Calculated properties

We ran PET-MAD (a learned potential) on the S-substituted (10-13) grain boundary of Ru (large-volume site) and found that its segregation energy per point defect is 0.0076 eV, its grain boundary formation energy is 0.628 J/m^2 and its excess volume per unit area is 0.818 Å. When a Σ27(115) grain boundary in Cu with C in hole 1 and O for its roomy atom and its tight atom taken out is calculated with r2SCAN (our DFT code, relaxing), the segregation energy per point defect is -1.10 eV, the grain boundary formation energy is -1.25 J/m^2, the excess volume per unit area is 1.33 Å and the RA product is 1.555 fΩ m². When the Co Σ5(310) GB with C inserted into cavity 1 is calculated with DFT-r2SCAN, the segregation energy per point defect is -0.904 eV, the grain boundary formation energy is 0.621 J/m^2 and the RA product is 0.8702 fΩ m². We ran PET-MAD (a learned potential) on the S-segregated Σ5(310) GB of Mo (3-fold cell, interstitial position 1) and found that its segregation energy per point defect is -2.56 eV and its excess volume per unit area is 0.410 Å. When a (10-13) grain boundary in Ru with C in hole 1, in a 2-fold cell is calculated with PET-MAD (a learned potential), the segregation energy per point defect is -1.28 eV and the excess volume per unit area is 0.190 Å. When a Σ5(310) grain boundary in molybdenum with carbon occupying interstices 1 and 2 and sulfur replacing the host atom at the tight site is calculated with PET-MAD (a learned potential), the segregation energy per point defect is -1.26 eV and the excess volume per unit area is 1.62 Å. When a Σ27(115) grain boundary in Cu with S for its tight atom is calculated with LDA (Quantum ESPRESSO, on a learned potential's structure), the segregation energy per point defect is -0.353 eV. When a Σ3(111) grain boundary in Cu, second form, with its roomy atom taken out and O for its tight atom, in a 3-fold cell is calculated with PET-MAD (a learned potential), the segregation energy per point defect is -0.158 eV, the grain boundary formation energy is 0.933 J/m^2 and the excess volume per unit area is 1.46 Å. We ran PET-MAD (a learned potential) on a (10-11) GB in ruthenium missing its loosely packed atom and found that its segregation energy per point defect is 0.332 eV and its excess volume per unit area is 0.931 Å. When a Σ9(221) boundary in iridium with chlorine replacing the host atom at the tightly packed site is calculated with PET-MAD (a learned potential), the segregation energy per point defect is -1.60 eV and the excess volume per unit area is 1.15 Å. We ran DFT-r2SCAN on the Σ5(310) Mo GB co-doped with C (interstitial position 1 and compact substitutional position) and O (interstitial position 2) and found that its segregation energy per point defect is -1.92 eV, its excess volume per unit area is 1.52 Å and its RA product is 2.179 fΩ m². We ran PET-OMATPES (a learned potential) on a Σ3(111) CSL boundary in Co hosting boron in interstitial void no. 1 and found that its segregation energy per point defect is -0.861 eV, its grain boundary formation energy is -2.46 J/m^2 and its excess volume per unit area is 0.768 Å. We ran PET-MAD (a learned potential) on a (10-11) Ru GB with O solute in interstitial void 2 and found that its segregation energy per point defect is -1.39 eV, its grain boundary formation energy is -1.29 J/m^2 and its excess volume per unit area is 0.617 Å. We ran LDA (Quantum ESPRESSO, on a learned potential's structure) on a Mo Σ3(112) grain boundary with a vacancy at the loose site (2-fold supercell) and found that its segregation energy per point defect is -0.372 eV and its grain boundary formation energy is 2.42 J/m^2. When a Σ3(112) grain boundary in W with H in hole 1 and H in hole 3 is calculated with PET-MAD (a learned potential, grain ang: 19, relaxed ang: 12), the segregation energy per point defect is -0.551 eV, the grain boundary formation energy is -0.702 J/m^2 and the excess volume per unit area is 0.360 Å. We ran PET-MAD (a learned potential) on the (10-13) grain boundary of Ru interstitially co-doped with S at site 1 and C at site 2 and found that its segregation energy per point defect is -0.167 eV, its grain boundary formation energy is 0.383 J/m^2 and its excess volume per unit area is 0.920 Å. We ran PET-OMATPES (a learned potential) on the Co Σ5(210) GB with H inserted into cavity 1 and found that its segregation energy per point defect is -0.188 eV, its grain boundary formation energy is 1.28 J/m^2 and its excess volume per unit area is 0.374 Å. When a Σ7(123) grain boundary in Rh with H in hole 1 and S in hole 3 and H for its roomy atom and P for its tight atom is calculated with DFT-r2SCAN, the segregation energy per point defect is -0.93 eV, the grain boundary formation energy is -0.833 J/m^2, the excess volume per unit area is 1.41 Å and the RA product is 0.8098 fΩ m². We ran DFT-r2SCAN on the Mo Σ5(210) GB with C inserted into cavity 3 and found that its segregation energy per point defect is -2.55 eV and its excess volume per unit area is 0.495 Å. We ran PET-OMATPES (a learned potential) on a Σ13(510) grain boundary in Co, second form, with B in hole 1 and S in hole 2 and found that its segregation energy per point defect is -1.78 eV, its grain boundary formation energy is -0.243 J/m^2 and its excess volume per unit area is 0.613 Å. We ran PET-OMATPES (a learned potential) on the Co Σ5(210) GB with N inserted into cavity 1 and found that its segregation energy per point defect is -0.557 eV, its grain boundary formation energy is 0.85 J/m^2 and its excess volume per unit area is 0.493 Å. When Ir Σ3(112) with substitutional P at the compressed GB site is calculated with PET-MAD (a learned potential), the segregation energy per point defect is -0.342 eV and the excess volume per unit area is 1.00 Å. We ran PET-MAD (a learned potential) on a Σ5(210) grain boundary in iridium with boron occupying interstice 1 and chlorine replacing the host atom at the spacious site and found that its segregation energy per point defect is -1.20 eV and its excess volume per unit area is 1.57 Å. We ran PET-MAD (a learned potential) on a Σ7(123) grain boundary in Cu with its roomy atom taken out and its tight atom taken out and found that its segregation energy per point defect is -1.18 eV, its grain boundary formation energy is 0.927 J/m^2 and its excess volume per unit area is 0.249 Å. When the Cu Σ5(310) GB with C inserted into cavity 2 is calculated with PET-MAD (a learned potential), the segregation energy per point defect is -0.597 eV and the excess volume per unit area is 0.432 Å. We ran DFT-r2SCAN on a Σ3(112) grain boundary in Mo with O in hole 1 and O in hole 2 and S for its tight atom, in a 2-fold cell and found that its segregation energy per point defect is -1.36 eV, its grain boundary formation energy is -2.01 J/m^2 and its excess volume per unit area is 1.10 Å. We ran PET-MAD (a learned potential) on the ruthenium (20-21) grain boundary co-doped with fluorine (interstitial site 1 and the loose substitutional site) and carbon (interstitial site 3) and found that its segregation energy per point defect is -1.79 eV and its excess volume per unit area is 1.31 Å. When a Σ3(112) grain boundary in Cu, second form, with S in hole 1 and C in hole 3 is calculated with PET-MAD (a learned potential), the segregation energy per point defect is -0.574 eV, the grain boundary formation energy is 0.457 J/m^2 and the excess volume per unit area is 0.814 Å. We ran PET-MAD (a learned potential) on a Σ5(310) grain boundary in W with C in hole 1 and H in hole 2 and found that its segregation energy per point defect is -1.70 eV and its excess volume per unit area is 0.531 Å. When a Σ5(210) grain boundary in Rh with P in hole 1 and Si in hole 2 is calculated with r2SCAN (our DFT code, on a learned potential's structure, coarse mesh), the segregation energy per point defect is -1.23 eV and the grain boundary formation energy is -0.966 J/m^2. We ran PET-MAD (a learned potential) on a Σ3(111) grain boundary in W with B in hole 1 and found that its segregation energy per point defect is -2.58 eV, its grain boundary formation energy is -0.0120 J/m^2 and its excess volume per unit area is 0.569 Å. When the O-decorated Σ17(334) boundary in Mo (interstitial position 1) is calculated with PET-MAD (a learned potential), the segregation energy per point defect is -2.25 eV, the grain boundary formation energy is 0.552 J/m^2 and the excess volume per unit area is 0.300 Å.